DFT results

| Crystal | Space group | Case | Method | Remark | Result |
|---|---|---|---|---|---|
| Mo2RhNi (110) | Pmmm, orthorhombic | 6.6 Å thick layer | vdW-DF-cx | - | work function Φ 4.80 eV |
| IrCo6Ni | P-6m2, hexagonal | - | MVS | - | density of electronic states g(E) within roughly 0.4 eV on either side of the Fermi level 0.800 states/eV per atom; spin polarization near the Fermi level -63.18 %; maximum spin magnetic moment on a single atom 1.918 μB |
| Sc6Zn2CS | C2/m | - | r²SCAN | - | density of electronic states g(E) within roughly 0.4 eV on either side of the Fermi level 0.798 states/eV per atom; Voigt–Reuss–Hill shear modulus 46.71 GPa; VRH Young's modulus 117.7 GPa; enthalpy of mixing ΔH_mix from the Cmcm end members Sc3ZnC and Sc3ZnS -4.229 meV/atom; Poisson's ratio (Voigt–Reuss–Hill average) 0.260; polycrystalline longitudinal elastic wave velocity vl 6.091 km s⁻¹ |
| Bi2SbAs5Te6 | Pm, monoclinic | - | DFT-LDA | doubtful: it relaxed to a cell whose proportions differ from the given one's by over 8% | average volume per atom 27.7 Å3/atom |